Li2ZnF4 (C2/m) was studied in DFT-r2SCAN, where its computed E_g equals 5.85 eV. Within DFT-HSE06, triclinic SeAt (No. 2) is found to have a computed E_g of 1.31 eV. Within DFT-HSE06, FrRb(O2)2 (C2/m) is found to have a computed E_g of 2.07 eV. Within DFT-HSE06, Na3PaS4 (P2/c) is found to have a computed E_g of 3.00 eV. Within DFT-HSE06, Ni3VSb2(PO4)6 (R3) is found to have a computed E_g of 1.17 eV. tetragonal Ba3Sn4 (No. 136) was studied in DFT-r2SCAN, where its computed E_g equals 0.32 eV. Within DFT-HSE06, La3Ti2O7 (Fmmm) is found to have a computed E_g of 0.00 eV. monoclinic Li3Mn2Cl8 (No. 12) was studied in DFT-HSE06, where its computed E_g equals 0.00 eV. Within DFT-r2SCAN, tetragonal Ir3Ga2Al (No. 123) is found to have a computed E_g of 0.00 eV. monoclinic yttrium ultraphosphate (No. 15) was studied in DFT-HSE06, where its computed E_g equals 7.50 eV. tetragonal Ba8ZrTi7O24 (No. 107) was studied in DFT-HSE06, where its computed E_g equals 3.34 eV. Tm2S2ICl (Pmm2) was studied in DFT-HSE06 (remark: 4f levels left out), where its computed E_g equals 3.49 eV. Within DFT-HSE06, tetragonal Rb2TlTaO4 (No. 82) is found to have a computed E_g of 3.77 eV. vacancy-ordered double perovskite Cs2CrI6 (No. 225) was studied in DFT-HSE06, where its computed E_g equals 0.00 eV. Within r2SCAN+U, monoclinic SrCr3O(PO4)3 (No. 11) is found to have a computed E_g of 1.33 eV. monoclinic Sr2Ge2Se5 (No. 14) was studied in DFT-HSE06, where its computed E_g equals 2.15 eV.